The (10-10) surface of nickeline (NiAs) [P63/mmc] (no spin) was studied in r2SCAN, where its γ_surf equals 0.90 J m-2.
Within PBEsol, a (11-22)-oriented hexagonal Hf5CuSn3 surface [P63/mcm] is found to have a γ_surf of 1.74 J m-2.
Within r2SCAN, a (211)-oriented tetragonal TiHg surface [P4/mmm] is found to have a γ_surf of 1.45 J m-2.
Within r2SCAN+rVV10, a (310)-oriented cubic CsSrCl3 surface [Pm-3m] (remark: perhaps lowered by a distortion) is found to have a γ_surf of 0.33 J m-2.
a (221)-oriented tetragonal Nb4CoSi surface [P4/mcc] (non-spin-polarized) was studied in r2SCAN, where its γ_surf equals 2.71 J m-2.
The (210) surface of VMnGa5 [Cmmm] was studied in r2SCAN (remark: perhaps lowered by a distortion), where its γ_surf equals 1.21 J m-2.
The (011) surface of LiBH3 [P21/c] was studied in r2SCAN+rVV10, where its γ_surf equals 0.25 J m-2.
Within r2SCAN, the (10-1) surface of CsCuCoF6 [C2/c] is found to have a γ_surf of 0.52 J m-2.
Within r2SCAN, a (01-13)-oriented trigonal Sr2TeCl2 surface [P-3m1] is found to have a γ_surf of 0.29 J m-2.
Within r2SCAN, a (20-21)-oriented hexagonal LaIrSn surface [P-62m] is found to have a γ_surf of 1.11 J m-2.
a (10-2)-oriented monoclinic NH4HCO2 surface [Pc] was studied in r2SCAN+rVV10 (remark: may be polar), where its γ_surf equals 0.41 J m-2.
Within r2SCAN+rVV10, a (100)-oriented orthorhombic Ag2SnTeS2 surface [Cmc21] is found to have a γ_surf of 0.31 J m-2.
Within r2SCAN+rVV10, a (102)-oriented tetragonal ZnIn2SnP4 surface [I-42m] is found to have a γ_surf of 0.91 J m-2.
The (120) surface of MgAl2GeN4 [Pmn21] was studied in r2SCAN, where its γ_surf equals 2.14 J m-2.
The (211) surface of Sr3Ir4Pb13 [Pm-3n] was studied in r2SCAN, where its γ_surf equals 0.69 J m-2.
Within r2SCAN, a (310)-oriented cubic NaMn3V4O12 surface [Im-3] is found to have a γ_surf of 1.29 J m-2.
Within r2SCAN+rVV10, the (111) surface of La2ZnSb4 [P-4m2] is found to have a γ_surf of 0.78 J m-2.
a (100)-oriented tetragonal La2Pd2O5 surface [P42/m] was studied in r2SCAN+rVV10, where its γ_surf equals 1.40 J m-2.
Within r2SCAN, the (310) surface of MnIn3 [P42/mnm] is found to have a γ_surf of 0.73 J m-2.
Within r2SCAN, a (312)-oriented tetragonal Zr2Si surface [I4/mcm] is found to have a γ_surf of 2.13 J m-2.
Within r2SCAN, a (010)-oriented monoclinic Co5Ir3 surface [C2/c] is found to have a γ_surf of 2.31 J m-2.
a (130)-oriented tetragonal Ca4ZnO5 surface [I4] was studied in r2SCAN, where its γ_surf equals 0.73 J m-2.
a (011)-oriented orthorhombic Mn2Pd3 surface [Cmmm] was studied in r2SCAN, where its γ_surf equals 1.77 J m-2.
Within r2SCAN, a (10-1)-oriented monoclinic K2AgF4 surface is found to have a γ_surf of 0.28 J m-2.